Simulation summary

Q: What does r²SCAN give for monoclinic Sr2(O2)F2 (C2/m) (absolute temperature 300 K)?
A: The lattice thermal conductivity κL is 5.3 W/mK, the isotopically pure lattice thermal conductivity is 5.3 W/mK, the polycrystalline lattice thermal conductivity (100 nm grain size) is 3.9 W/mK, the lattice contribution to the thermal diffusivity is 2.3 mm²/s, the CV is 2.33 MJ/(m³ K) and the anharmonic linewidth/frequency (heat-capacity-weighted, %) is 3.0.

Task: estimate the r2SCAN+U result for rhombohedral ZnCo3O7 (R-3) (absolute temperature 600 K).
Answer: lattice thermal conductivity κL 9.6 W/mK, isotopically pure lattice thermal conductivity 9.7 W/mK, polycrystalline lattice thermal conductivity (100 nm grain size) 6.6 W/mK, lattice contribution to the thermal diffusivity 2.6 mm²/s, CV 3.69 MJ/(m³ K) and anharmonic linewidth/frequency (heat-capacity-weighted, %) 1.9

Q: What does r2SCAN+U give for tetragonal Ba3Fe2O6 (I4/mmm) (absolute temperature 300 K)?
A: The phonon thermal conductivity along the a axis is 5.7 W/mK, the lattice thermal conductivity along [010] is 5.7 W/mK and the c-axis phonon thermal conductivity kph is 3.9 W/mK.

Q: What does r2SCAN+U give for tetragonal Fe2TeO6 (P4_2/mnm) (absolute temperature 600 K)?
A: The phonon thermal conductivity along the a axis is 8.2 W/mK, the lattice thermal conductivity along [010] is 8.2 W/mK and the c-axis phonon thermal conductivity kph is 9.1 W/mK.

Q: What does r²SCAN give for monoclinic La4CuO7 (C2/m) (absolute temperature 600 K)?
A: The lattice thermal conductivity κL is 2.1 W/mK, the isotopically pure lattice thermal conductivity is 2.1 W/mK, the polycrystalline lattice thermal conductivity (100 nm grain size) is 1.8 W/mK, the lattice contribution to the thermal diffusivity is 0.81 mm²/s, the CV is 2.62 MJ/(m³ K) and the anharmonic linewidth/frequency (heat-capacity-weighted, %) is 7.3.

Q: What does r2SCAN+U give for triclinic Co3Cr4(PO4)6 (P-1) (absolute temperature 300 K)?
A: The phonon thermal conductivity along the a axis is 6.7 W/mK, the lattice thermal conductivity along [010] is 5.8 W/mK and the c-axis phonon thermal conductivity kph is 5.8 W/mK.

Task: estimate the r²SCAN result for B2SO6 (Ibam) (at 300 K).
Answer: lattice thermal conductivity κL 8.6 W/mK, isotopically pure lattice thermal conductivity 8.6 W/mK, polycrystalline lattice thermal conductivity (100 nm grain size) 6.8 W/mK, lattice contribution to the thermal diffusivity 3.7 mm²/s, CV 2.30 MJ/(m³ K) and anharmonic linewidth/frequency (heat-capacity-weighted, %) 3.5

Q: What does r²SCAN give for monoclinic ZrNF (P2_1/c) (absolute temperature 600 K)?
A: The lattice thermal conductivity κL is 4.0 W/mK, the isotopically pure lattice thermal conductivity is 4.0 W/mK, the polycrystalline lattice thermal conductivity (100 nm grain size) is 3.7 W/mK, the lattice contribution to the thermal diffusivity is 1.3 mm²/s, the CV is 3.04 MJ/(m³ K) and the anharmonic linewidth/frequency (heat-capacity-weighted, %) is 4.9.

Q: What does r2SCAN+rVV10 give for monoclinic Cs6AlSb3 (P2_1/m) (absolute temperature 300 K)?
A: The lattice thermal conductivity κL is 0.39 W/mK, the isotopically pure lattice thermal conductivity is 0.39 W/mK, the polycrystalline lattice thermal conductivity (100 nm grain size) is 0.33 W/mK, the lattice contribution to the thermal diffusivity is 0.42 mm²/s, the CV is 0.93 MJ/(m³ K) and the anharmonic linewidth/frequency (heat-capacity-weighted, %) is 3.7.

Q: What does r2SCAN+rVV10 give for monoclinic Cd2As3I (C2/c) (absolute temperature 300 K)?
A: The lattice thermal conductivity κL is 1.6 W/mK, the isotopically pure lattice thermal conductivity is 1.6 W/mK, the polycrystalline lattice thermal conductivity (100 nm grain size) is 1.0 W/mK, the lattice contribution to the thermal diffusivity is 1.1 mm²/s, the CV is 1.49 MJ/(m³ K) and the anharmonic linewidth/frequency (heat-capacity-weighted, %) is 2.2.

Q: What does r²SCAN give for orthorhombic Ca2MgAsP (Cmc2_1) (absolute temperature 600 K)?
A: The phonon thermal conductivity along the a axis is 2.3 W/mK, the lattice thermal conductivity along [010] is 1.4 W/mK and the c-axis phonon thermal conductivity kph is 1.7 W/mK.

Q: What does r²SCAN give for rhombohedral Sr6YAl(BO3)6 (R-3) (absolute temperature 300 K)?
A: The phonon thermal conductivity along the a axis is 2.4 W/mK, the lattice thermal conductivity along [010] is 2.4 W/mK and the c-axis phonon thermal conductivity kph is 2.6 W/mK.

Q: What does r²SCAN give for monoclinic La2PN (P2/c) (absolute temperature 600 K)?
A: The phonon thermal conductivity along the a axis is 1.4 W/mK, the lattice thermal conductivity along [010] is 1.4 W/mK and the c-axis phonon thermal conductivity kph is 2.4 W/mK.

Task: estimate the r²SCAN result for orthorhombic MgMnVS4 (Imm2) (absolute temperature 600 K) (remark: metallic, and in good metals electrons carry most of the heat; the lattice part leaves out scattering by electrons, so may be too high).
Answer: lattice thermal conductivity κL 2.6 W/mK, isotopically pure lattice thermal conductivity 2.6 W/mK, polycrystalline lattice thermal conductivity (100 nm grain size) 2.0 W/mK, lattice contribution to the thermal diffusivity 1.2 mm²/s, CV 2.10 MJ/(m³ K) and anharmonic linewidth/frequency (heat-capacity-weighted, %) 3.9

Q: What does r²SCAN give for rhombohedral Cu3VTe3S (R3m) (absolute temperature 300 K)?
A: The phonon thermal conductivity along the a axis is 6.5 W/mK, the lattice thermal conductivity along [010] is 6.5 W/mK and the c-axis phonon thermal conductivity kph is 6.7 W/mK.

Q: What does r²SCAN give for orthorhombic FePS (Pmn2_1) (absolute temperature 600 K) (remark: metallic, and in good metals electrons carry most of the heat; the lattice part leaves out scattering by electrons, so may be too high)?
A: The phonon thermal conductivity along the a axis is 18 W/mK, the lattice thermal conductivity along [010] is 22 W/mK and the c-axis phonon thermal conductivity kph is 20 W/mK.

Task: estimate the r2SCAN+U result for triclinic V2Si4O11 (P-1) (absolute temperature 300 K).
Answer: phonon thermal conductivity along the a axis 3.6 W/mK, lattice thermal conductivity along [010] 2.7 W/mK and c-axis phonon thermal conductivity kph 3.4 W/mK

Q: What does r2SCAN+U give for orthorhombic ZnInMoO4 (Imma) (absolute temperature 600 K)?
A: The lattice thermal conductivity κL is 9.7 W/mK, the isotopically pure lattice thermal conductivity is 9.8 W/mK, the polycrystalline lattice thermal conductivity (100 nm grain size) is 5.3 W/mK, the lattice contribution to the thermal diffusivity is 3.1 mm²/s, the CV is 3.14 MJ/(m³ K) and the anharmonic linewidth/frequency (heat-capacity-weighted, %) is 2.3.

Q: What does r²SCAN give for monoclinic La2P3N7 (C2/c) (absolute temperature 600 K)?
A: The lattice thermal conductivity κL is 7.8 W/mK, the isotopically pure lattice thermal conductivity is 7.8 W/mK, the polycrystalline lattice thermal conductivity (100 nm grain size) is 5.1 W/mK, the lattice contribution to the thermal diffusivity is 2.7 mm²/s, the CV is 2.86 MJ/(m³ K) and the anharmonic linewidth/frequency (heat-capacity-weighted, %) is 1.8.

Task: estimate the r²SCAN result for orthorhombic Ba2La2O5 (Pnma) (absolute temperature 300 K).
Answer: phonon thermal conductivity along the a axis 1.2 W/mK, lattice thermal conductivity along [010] 1.1 W/mK and c-axis phonon thermal conductivity kph 1.3 W/mK

Q: What does r²SCAN give for palmierite-type Ba3V2O8 (absolute temperature 300 K)?
A: The phonon thermal conductivity along the a axis is 0.97 W/mK, the lattice thermal conductivity along [010] is 0.97 W/mK and the c-axis phonon thermal conductivity kph is 1.1 W/mK.

Task: estimate the r²SCAN result for alpha-Cu3V2O8 (P-1) (at 600 K).
Answer: lattice thermal conductivity κL 2.1 W/mK, isotopically pure lattice thermal conductivity 2.1 W/mK, polycrystalline lattice thermal conductivity (100 nm grain size) 1.9 W/mK, lattice contribution to the thermal diffusivity 0.67 mm²/s, CV 3.17 MJ/(m³ K) and anharmonic linewidth/frequency (heat-capacity-weighted, %) 5.9

Task: estimate the r²SCAN result for HgBeS2 (I-42d) (at 300 K).
Answer: lattice thermal conductivity κL 2.1 W/mK, isotopically pure lattice thermal conductivity 2.1 W/mK, polycrystalline lattice thermal conductivity (100 nm grain size) 1.5 W/mK, lattice contribution to the thermal diffusivity 1.1 mm²/s, CV 1.83 MJ/(m³ K) and anharmonic linewidth/frequency (heat-capacity-weighted, %) 3.0

Task: estimate the r²SCAN result for tetragonal BaLa2MnS5 (I4/mcm) (absolute temperature 300 K).
Answer: phonon thermal conductivity along the a axis 1.3 W/mK, lattice thermal conductivity along [010] 1.3 W/mK and c-axis phonon thermal conductivity kph 1.2 W/mK

Q: What does r²SCAN give for rhombohedral Mg3InGaO6 (R3m) (absolute temperature 600 K)?
A: The phonon thermal conductivity along the a axis is 12 W/mK, the lattice thermal conductivity along [010] is 12 W/mK and the c-axis phonon thermal conductivity kph is 4.9 W/mK.

Q: What does r²SCAN give for orthorhombic Ca3Ta2O8 (Cmce) (absolute temperature 300 K)?
A: The phonon thermal conductivity along the a axis is 5.4 W/mK, the lattice thermal conductivity along [010] is 3.5 W/mK and the c-axis phonon thermal conductivity kph is 4.6 W/mK.

Task: estimate the r²SCAN result for L10 VPt (absolute temperature 600 K) (remark: metallic, and in good metals electrons carry most of the heat; by r2SCAN, their part is 56 W/(m K) at 300 K; the lattice part leaves out scattering by electrons, so may be too high).
Answer: phonon thermal conductivity along the a axis 12 W/mK, lattice thermal conductivity along [010] 12 W/mK and c-axis phonon thermal conductivity kph 4.2 W/mK

Task: estimate the r²SCAN result for monoclinic KBiW2O8 (C2/c) (absolute temperature 600 K).
Answer: phonon thermal conductivity along the a axis 1.2 W/mK, lattice thermal conductivity along [010] 0.85 W/mK and c-axis phonon thermal conductivity kph 1.4 W/mK

Task: estimate the r²SCAN result for tetragonal SrAg2P4O12 (P4/nbm) (absolute temperature 600 K).
Answer: phonon thermal conductivity along the a axis 1.1 W/mK, lattice thermal conductivity along [010] 1.1 W/mK and c-axis phonon thermal conductivity kph 1.0 W/mK

Q: What does r²SCAN give for Hf3SnO8 (P2) (at 600 K)?
A: The phonon thermal conductivity along the a axis is 6.2 W/mK, the lattice thermal conductivity along [010] is 4.2 W/mK and the c-axis phonon thermal conductivity kph is 6.2 W/mK.

Task: estimate the r2SCAN+U result for tetragonal FeOF (P4_2/m) (absolute temperature 300 K).
Answer: phonon thermal conductivity along the a axis 6.4 W/mK, lattice thermal conductivity along [010] 6.4 W/mK and c-axis phonon thermal conductivity kph 11 W/mK

Task: estimate the r2SCAN+rVV10 result for defect chalcopyrite HgGa2Te4 (absolute temperature 300 K).
Answer: phonon thermal conductivity along the a axis 1.9 W/mK, lattice thermal conductivity along [010] 1.9 W/mK and c-axis phonon thermal conductivity kph 1.9 W/mK